DFT results

compound & case & theory & remark & isotropic hyperfine parameter a for ³³S [MHz] & ³³S axial hyperfine coupling constant b (where A∥ = a + 2b) [MHz] \\
\hline
diamond (C) & S_C, charge -1, spin 1/2, about C2v symmetry, nucleus: S with 4 C at 1.71 to 1.80 Å, part of the defect and with the most spin & r2SCAN on HSE06 geometries & probably depends on the cell's size; the isotropic part lacks core polarization & 31.7 & 24.3 \\
m-HfO2 & Nb_Hf–S_O center, charge 0, spin 1/2, on the O site with 3 Hf at a mean 2.08 Å, about C1 symmetry, nucleus: S with 1 Nb at 2.31 Å and 2 Hf at 2.38 to 2.53 Å, part of the defect, 2.31 Å from the atom with the most spin & HSE06 & the isotropic part lacks core polarization & -5.96 & 1.78 \\